r2SCAN+rVV10 run on PuHCl5 (C2/c) finished: formation energy per atom = -1.6 eV per atom
DFT-r2SCAN run on tetragonal Ca2Pt3AuSn4 intermetallic (P-4m2) finished: ε_2 at 3 eV excluding the intraband (Drude) term = 5.8, ε_2 at 5 eV excluding the intraband (Drude) term = 6.9